Computed values

1. wurtzite GaN co-doped with Sr (16.7% of cation sites) and Sn (16.7% of cation sites), stress-free, one quasi-random Ga32Sr8Sn8N48 cell: r2SCAN+rVV10 mean qB(Ga) 1.62 e, mean qB(Sr) 1.45 e, mean qB(Sn) 1.98 e, mean qB(N) -1.66 e
2. Sr-Hf codoped zincblende GaN with 12.5% and 12.5% of the cations replaced, respectively, stress-free, one quasi-random Ga36Sr6Hf6N48 cell: r2SCAN+rVV10 mean qB(Ga) 1.61 e, mean qB(Hf) 2.29 e, mean qB(Sr) 1.44 e, mean qB(N) -1.68 e